First-principles data

a single Mo adatom on bare WC(0001), ending in W; RPBE (remark: the same calculation in r2SCAN+rVV10 missed its lab check on barriers); adatom migration barrier for hopping in the most favourable direction 0.431 eV
a single Cu adatom on Cu(100) with Sn in a quarter of its top layer; RPBE (remark: not checked against measurements; the adatom is partly embedded, or the surface buckles under it; the added element's arrangement is assumed); adatom migration barrier for hopping in the most favourable direction 0.421 eV